We ran DFT-PBE on HfVNb$_2$N$_4$ (space group P2/m) (same cell size and shape as HfTaNb$_2$N$_4$) and found that its net moment is 0.1 μB per atom.
We ran RPBE on ordered W$_{0.5}$Mo$_{0.5}$O$_3$ (space group P4/n) (remark: doubtful) and found that its mean electron mass is 0.25 electron masses.
When CrZr$_3$N$_4$ (space group R$\bar{3}$m) (same cell size and shape as CrNb$_3$N$_4$) is calculated with DFT-PBE, the mean distance to the nearest neighbour is 2.157 Å and the mean distance from the Zr site to its 6 nearest neighbours is 2.218 Å.
When a sheet of WS2 (+1% uniaxial strain along a shortest lattice vector, other dimensions held) is calculated with DFT-r2SCAN, the calculated smallest direct gap is 1.858 eV.